Simulation summary

compound, case, functional, result
H-covered Si(110), "reaction AsH3(g) + H* → AsH2* + H2(g) (exchange with a surface group; the two bonds swap partners) at a surface Si atom, 1.25 nm² cell", r²SCAN+rVV10, "d(As–Si) at the TS (bond formed) 2.83 Å; R(H-H) in the transition-state geometry, new bond 0.94 Å; transition-state interatomic distance of the As–H bond broken in the reaction 1.82 Å; transition-state interatomic distance of the Si–H bond broken in the reaction 1.82 Å; lower bound on ν‡ (imaginary mode, absolute value) 899 1/cm"
clean Si(001)-(2×1) surface, "reaction AsH3(g) → AsH2* + H* (dissociative adsorption; AsH2 goes to the Si atom and H to the C atom) at the two atoms of one dimer (bare Si and bare C), cell cross-section 2.36 nm² parallel to the surface", r²SCAN+rVV10, "d(As–Si) at the TS (bond formed) 2.42 Å; d(H–C) at the TS (bond formed) 1.88 Å; transition-state interatomic distance of the As–H bond broken in the reaction 1.60 Å; lower bound on ν‡ (imaginary mode, absolute value) 1022 1/cm"
otherwise H-terminated Si(001)-(2×1), "reaction AsH3(g) → AsH2* + H* (dissociative adsorption; AsH2 goes to the Si atom and H to the Ge atom) at the two atoms of one dimer (bare Si and bare Ge), cell cross-section 2.36 nm² parallel to the surface", r²SCAN+rVV10, "d(As–Si) at the TS (bond formed) 2.40 Å; d(H–Ge) at the TS (bond formed) 2.16 Å; transition-state interatomic distance of the As–H bond broken in the reaction 1.64 Å; lower bound on ν‡ (imaginary mode, absolute value) 796 1/cm"